Crystal	Symmetry	Functional	Remark	Formation energy [eV/atom]
PtIrSc2	P4/mmm	r²SCAN+SOC	doubtful: it includes the strain energy of another functional's geometry	-1.21
In3Al2AgSe8	P-4	rVV10	doubtful: it includes the strain energy of another functional's geometry	-0.57
Cu2Ag5	I4/mmm	PET-MAD-S 1.6 (machine-learned potential)	-	0.05
CdSn3Te4	P4/mmm	DFT-r2SCAN	-	-0.29
Fe4Co3Ni9	P-4m2	r²SCAN+rVV10	doubtful: it includes the strain energy of another functional's geometry	-0.11
SnNi2	P63/mmc	DFT-r2SCAN	-	-0.10
zinc-blende BAs	-	DFT (LDA)	doubtful: it includes the strain energy of another functional's geometry	-0.03
Pb5SSe3Te	Cm	DFT-HSE06	-	-0.56
PbZnPt3Sb	Amm2	SevenNet-l3i5 (machine-learned potential)	-	-0.33
Al3InN2P2	P3m1	SOGGA	doubtful: it includes the strain energy of another functional's geometry	-0.38
Cu5Pt6Sb	Immm	DFT-r2SCAN	-	-0.23
Ti2TaGe6	C222	DFT-PBEsol	-	-0.47
InK4Br5	I4/m	r²SCAN+D3(BJ)	doubtful: it includes the strain energy of another functional's geometry	-1.88
AlCuSeTe	Cc	DFT-PBEsol	-	-0.44
AgInTiS3	Cmcm	r²SCAN+D3(BJ)-ATM	-	-0.97
MgZnGe3O8	Cm	DFT-HSE06	doubtful: it includes the strain energy of another functional's geometry	-1.85
Ag2SbAsSe2	Pmn21	DFT (LDA)	doubtful: it includes the strain energy of another functional's geometry	0.06
In5Cl3I2	C2/m	DFT-PBEsol	doubtful: it relaxed to a cell whose proportions differ from the given one's by over 8%	-0.67
Ta2AlScO8	Cmmm	SOGGA	doubtful: it includes the strain energy of another functional's geometry	-3.03
Sn2Ga2In3	C2/m	vdW-DF-C09	doubtful: it includes the strain energy of another functional's geometry	0.01
NbHfAlO6	P42nm	rMS-RPBEl	doubtful: it includes the strain energy of another functional's geometry	-2.86
Ba3Sr2SnS6	C2	PET-MAD-S 1.6 (machine-learned potential)	-	-2.12
GaNi4Sc4Si3	P2/m	PET-OMat-S (machine-learned potential)	-	-0.72
CeScSb	I4/mmm	DFT-r2SCAN	doubtful: it includes the strain energy of another functional's geometry	-0.91